First-principles data

DFT-PBEsol gives the point defect Mg<sub>i</sub> in anatase titanium dioxide (ground-state configuration along the migration path) (remark: not checked against measurements) a relaxation volume for q = +2, E<sub>F</sub> at the VBM of 7.4 Å³ and an Ω<sub>rel</sub> for q = +2 with E<sub>F</sub> at the conduction-band minimum of 4.9 Å³.

DFT-PBEsol predicts that the point defect Pd<sub>Cu</sub> in khatyrkite (copper dialuminide) (remark: not checked against measurements) has a V<sub>rel</sub> of 4.6 Å³, a formation energy sensitivity to equibiaxial tensile strain in the (001) plane, ∂E<sub>form</sub>/∂ε of -27 meV/% and a ∂E<sub>form</sub>/∂ε for [100] uniaxial loading with free lateral relaxation, tensile strain positive of -9 meV/%.

r2SCAN (VASP) predicts that Ag on Ru's site at the intrinsic stacking fault on (111) in ruthenium [Fm-3m] has a ΔV<sub>rel</sub> at a site remote from the fault plane of 3.5 Å³.

DFT-r2SCAN predicts that Si vacancy in TaSi2 [P6222] has a defect relaxation volume (162-site supercell) of -1.1 Å³.

r2SCAN (VASP) predicts that Y on Ga's site at the intrinsic stacking fault on (111) in gallium arsenide [F-43m] (in the q = 0 charge state) has a ΔV<sub>rel</sub> at a site remote from the fault plane of 21.0 Å³.

RPBE gives the point defect Re<sub>Al</sub> in fcc aluminum (remark: the same calculation in PBEsol missed its lab check) a V<sub>rel</sub> of -9.3 Å³, a formation energy sensitivity to equibiaxial tensile strain in the (111) plane, ∂E<sub>form</sub>/∂ε of 47 meV/% and a ∂E<sub>form</sub>/∂ε for [100] uniaxial loading with free lateral relaxation, tensile strain positive of 13 meV/%.

DFT-r2SCAN predicts that Co on V's site in VSi2 [P6222] has a defect relaxation volume (243-site supercell) of -3.6 Å³, a shortest defect–Si distance of 2.48 angstrom and a Bader charge on the Co point-defect atom of -0.22 e.

DFT-r2SCAN predicts that Mg on Ta's site in Ta [Im-3m] (remark: the same calculation in PBEsol missed its lab check) has a V<sub>rel</sub> of 1.6 Å³, a formation energy sensitivity to equibiaxial tensile strain in the (110) plane, ∂E<sub>form</sub>/∂ε of -19 meV/% and a ∂E<sub>form</sub>/∂ε for [100] uniaxial loading with free lateral relaxation, tensile strain positive of -5 meV/%.

DFT-r2SCAN gives interstitial W in diamond cubic Si [Fd-3m] (in the lowest form on its migration path) (remark: this method missed its lab check) a relaxation volume for q = +1, E<sub>F</sub> at the VBM of 4.6 Å³ and an Ω<sub>rel</sub> for q = +1 with E<sub>F</sub> at the conduction-band minimum of 1.8 Å³.

DD-r2SCAN gives the Si<sub>Al</sub>–Ge<sub>Al</sub> complex in w-aluminum nitride (energetically preferred configuration in each charge state) (remark: the pair may not be bound; not checked against measurements) a relaxation volume for q = +2, E<sub>F</sub> at the VBM of -2.4 Å³, an Ω<sub>rel</sub> for q = +2 with E<sub>F</sub> at the conduction-band minimum of 11.7 Å³, a slope of defect formation energy vs. (001) biaxial tensile strain, charge state +2, Fermi level at VBM of 271 meV/%, a lowest slope of formation energy vs. tensile strain among defect orientations, uniaxial stress along [100], charge +2, Fermi level at the valence band maximum of 96 meV/% and a max ∂E<sub>form</sub>/∂ε for [100] uniaxial stress, tension positive, maximum taken over orientations, charge state q = +2, ε<sub>F</sub> = VBM of 97 meV/%.

DD-r2SCAN predicts that the H<sub>i</sub>–H<sub>i</sub> complex in zirconium silicate [I4<sub>1</sub>/amd] (energetically preferred configuration in each charge state) (remark: the pair may not be bound; not checked against measurements) has a relaxation volume for q = -2, E<sub>F</sub> at the VBM of 6.4 Å³, an Ω<sub>rel</sub> for q = -2 with E<sub>F</sub> at the conduction-band minimum of -2.2 Å³, a slope of defect formation energy vs. (001) biaxial tensile strain, charge state -2, Fermi level at VBM of -87 meV/%, a lowest slope of formation energy vs. tensile strain among defect orientations, uniaxial stress along [100], charge -2, Fermi level at the valence band maximum of -71 meV/% and a max ∂E<sub>form</sub>/∂ε for [100] uniaxial stress, tension positive, maximum taken over orientations, charge state q = -2, ε<sub>F</sub> = VBM of -12 meV/%.

DFT-r2SCAN gives the point defect Ti<sub>Mo</sub> in molybdenum [Im-3m] (remark: the same calculation in PBEsol missed its lab check) a V<sub>rel</sub> of -0.2 Å³, a formation energy sensitivity to equibiaxial tensile strain in the (110) plane, ∂E<sub>form</sub>/∂ε of 4 meV/% and a ∂E<sub>form</sub>/∂ε for [100] uniaxial loading with free lateral relaxation, tensile strain positive of 2 meV/%.

DFT-r2SCAN predicts that Fe on Mo's site in alpha-MoSi2 [I4/mmm] (remark: not checked against measurements) has a V<sub>rel</sub> of -3.5 Å³, a local moment of the impurity atom of 1.8 μB, a change in total magnetic moment due to the defect of 1.9 μB, a formation energy sensitivity to equibiaxial tensile strain in the (001) plane, ∂E<sub>form</sub>/∂ε of 64 meV/% and a ∂E<sub>form</sub>/∂ε for [100] uniaxial loading with free lateral relaxation, tensile strain positive of 24 meV/%.

DFT-PBEsol gives the point defect S<sub>Si</sub> in fluorite-type cobalt disilicide (remark: not checked against measurements) a V<sub>rel</sub> of -0.1 Å³, a formation energy sensitivity to equibiaxial tensile strain in the (001) plane, ∂E<sub>form</sub>/∂ε of 1 meV/% and a ∂E<sub>form</sub>/∂ε for [100] uniaxial loading with free lateral relaxation, tensile strain positive of 0 meV/%.

DFT-HSE06 gives Cl on P's site in zinc-blende GaP [F-43m] (in its lowest form at each charge) (remark: not checked against measurements) a relaxation volume in charge state 0 of 4.9 Å³, a lowest (most negative or least positive) strain derivative of the formation energy among defect orientations, (001) biaxial tension, q = 0 of -103 meV/%, a largest (most positive or least negative) strain derivative of the formation energy among defect orientations, (001) biaxial tension, q = 0 of 113 meV/%, a strain derivative of the defect formation energy for uniaxial stress along [110] (tensile strain positive), charge state 0, minimum over defect orientations of -50 meV/% and a rate of change of the formation energy with uniaxial-stress tensile strain along [110], q = 0, highest value over orientations of 123 meV/%.

DD-r2SCAN predicts that F on O's site next to a vacancy of In in bixbyite In2O3 [Ia-3] (in its lowest form at each charge) (remark: not checked against measurements) has a relaxation volume for q = -2, E<sub>F</sub> at the VBM of 6.5 Å³, an Ω<sub>rel</sub> for q = -2 with E<sub>F</sub> at the conduction-band minimum of -4.8 Å³, a minimum dE_f/dε over defect orientations for biaxial tensile strain in the (001) plane, q = -2, E<sub>F</sub> at the VBM of -88 meV/%, a maximum dE_f/dε over defect orientations for biaxial tensile strain in the (001) plane, q = -2, E<sub>F</sub> at the VBM of -56 meV/%, a lowest slope of formation energy vs. tensile strain among defect orientations, uniaxial stress along [110], charge -2, Fermi level at the valence band maximum of -60 meV/% and a max ∂E<sub>form</sub>/∂ε for [110] uniaxial stress, tension positive, maximum taken over orientations, charge state q = -2, ε<sub>F</sub> = VBM of 15 meV/%.

DFT-r2SCAN predicts that off-center C on Mo's site in Mo3Al [Pm-3n] has a defect relaxation volume (216-site supercell) of -3.7 Å³, a shortest defect–Mo distance of 2.06 angstrom, a C defect-atom offset from the site center, Δr of 1.11 angstrom and a Bader charge on the C point-defect atom of -1.65 e.

DD-r2SCAN gives interstitial H in cubic Y2O3 [Ia-3] (in its lowest form at each charge) (remark: not checked against measurements) a relaxation volume for q = -1, E<sub>F</sub> at the VBM of 3.6 Å³, an Ω<sub>rel</sub> for q = -1 with E<sub>F</sub> at the conduction-band minimum of -1.1 Å³, a slope of defect formation energy vs. (001) biaxial tensile strain, charge state -1, Fermi level at VBM of -35 meV/%, a lowest slope of formation energy vs. tensile strain among defect orientations, uniaxial stress along [110], charge -1, Fermi level at the valence band maximum of -21 meV/% and a max ∂E<sub>form</sub>/∂ε for [110] uniaxial stress, tension positive, maximum taken over orientations, charge state q = -1, ε<sub>F</sub> = VBM of -7 meV/%.

DFT-r2SCAN predicts that the point defect Cr<sub>Ge</sub> in diamond-cubic germanium (energetically preferred configuration in each charge state) has a relaxation volume for q = -1, E<sub>F</sub> at the VBM of 3.0 Å³, an Ω<sub>rel</sub> for q = -1 with E<sub>F</sub> at the conduction-band minimum of -4.4 Å³, a minimum dE_f/dε over defect orientations for biaxial tensile strain in the (001) plane, q = -1, E<sub>F</sub> at the VBM of -56 meV/%, a maximum dE_f/dε over defect orientations for biaxial tensile strain in the (001) plane, q = -1, E<sub>F</sub> at the VBM of 1 meV/%, a lowest slope of formation energy vs. tensile strain among defect orientations, uniaxial stress along [110], charge -1, Fermi level at the valence band maximum of -71 meV/% and a max ∂E<sub>form</sub>/∂ε for [110] uniaxial stress, tension positive, maximum taken over orientations, charge state q = -1, ε<sub>F</sub> = VBM of 16 meV/%.

DFT-r2SCAN gives the point defect F<sub>i</sub> in titanium disilicide [Cmcm] a defect relaxation volume (216-site supercell) of 16.5 Å³, a shortest defect–Si distance of 1.69 angstrom and a Bader charge on the F point-defect atom of -0.98 e.

DFT-r2SCAN predicts that the point defect Vac<sub>Al</sub> in Al<sub>3</sub>Ni [Pnma] (8d Wyckoff site of Al) has a defect relaxation volume (192-site supercell) of -4.3 Å³ and a distance from the vacancy to the nearest Ni atom of 2.48 angstrom.

DD-r2SCAN gives the H<sub>i</sub>–Mg<sub>Hf</sub> complex in polar orthorhombic hafnium oxide [Pca2<sub>1</sub>] (energetically preferred configuration in each charge state) (remark: the pair may not be bound; not checked against measurements) a relaxation volume for q = -3, E<sub>F</sub> at the VBM of 6.7 Å³, an Ω<sub>rel</sub> for q = -3 with E<sub>F</sub> at the conduction-band minimum of 1.2 Å³, a slope of defect formation energy vs. (001) biaxial tensile strain, charge state -3, Fermi level at VBM of -61 meV/% and a dE_f/dε (uniaxial stress ∥ [100], tensile ε > 0, q = -3, E<sub>F</sub> = E<sub>VBM</sub>) of 54 meV/%.

DFT-r2SCAN predicts that interstitial H in Nb [Im-3m] (in the lowest form on its migration path) (remark: the same calculation in PBEsol missed its lab check) has a V<sub>rel</sub> of 3.2 Å³.

DFT-PBEsol predicts that the point defect Ti<sub>Sc</sub> in L12 scandium trialuminide (remark: not checked against measurements) has a V<sub>rel</sub> of -6.6 Å³, a formation energy sensitivity to equibiaxial tensile strain in the (001) plane, ∂E<sub>form</sub>/∂ε of 59 meV/% and a ∂E<sub>form</sub>/∂ε for [100] uniaxial loading with free lateral relaxation, tensile strain positive of 24 meV/%.